- Sr2Cu(SeO3)2Cl2 (space group P21/c): r²SCAN formation energy -1.77 eV/atom
- Ta-Nb-Ru compound TaNb6Ru5 (space group Cmmm, orthorhombic): r²SCAN formation energy -0.24 eV/atom
- Ag2MnPdCl6 (silver manganese palladium chloride) (space group R3, rhombohedral): r2SCAN+U formation energy -0.90 eV/atom
- KNaThCl6 (potassium sodium thorium chloride) (space group P-31c, trigonal): r2SCAN+rVV10 formation energy -2.41 eV/atom